Q: What does HSE06 on r2SCAN+rVV10 geometries give for a vacancy of O at the 180° domain wall on (010) in polar orthorhombic (Pca21) Hf0.5Zr0.5O2 (with the tetragonal pattern reversed and the polar layers in register, which is locally Pbca, cations ordered in planes that alternate along c, at +1% biaxial strain across the polar axis, charge 0, defect at (0.25, 0.75, 0.25) of the non-polar parent's cell, 3-fold O site, one defect per 53 Å² of wall, wall moving with oxygen crossing the cation plane) (remark: not checked against measurements)?
A: The migration barrier for the domain-wall step through the defect, easier direction is 0.837 eV, the migration barrier for the domain-wall step through the defect, harder direction is 0.883 eV, the highest overall energy barrier for domain-wall motion past the defect in the easier direction is 0.928 eV, the overall barrier to wall passage through the defect, higher-barrier direction is 0.937 eV and the clean-wall barrier for an equal wall area is 0.897 eV.

Q: What does r2SCAN+rVV10 give for a nitrogen vacancy located in the (10-10) 180° domain wall of wurtzite-structure AlN (the zigzag inversion boundary IDB*, charge +1, one defect per 93 Å² of wall, wall moving held flat) (remark: not checked against measurements; uncorrected for its images' field, which can attract the wall)?
A: The migration barrier for the domain-wall step through the defect, easier direction is 2.672 eV, the migration barrier for the domain-wall step through the defect, harder direction is 2.928 eV, the highest overall energy barrier for domain-wall motion past the defect in the easier direction is 3.345 eV and the overall barrier to wall passage through the defect, higher-barrier direction is 3.359 eV.